| Formula | Symmetry | System | Functional | Result |
|---|---|---|---|---|
| Ta2PdS6 | C2/m | - | r²SCAN+D3(BJ) | density of states within about 0.2 eV of the Fermi level 0.090 states/eV per atom |
| tetragonal Ti4CuNi | P4/mmm | under 8 GPa pressure | DFT (PBEsol) | density of states within about 0.2 eV of the Fermi level 0.580 states/eV per atom |
| orthorhombic Sr4Ga3Si | Pmm2 | - | DFT (r2SCAN) | density of states within about 0.2 eV of the Fermi level 0.674 states/eV per atom |
| trigonal tantalum dioxide | P-3m1 | - | rVV10 | density of states within about 0.2 eV of the Fermi level 0.747 states/eV per atom; mean Fermi velocity 2.975 10⁵ m/s |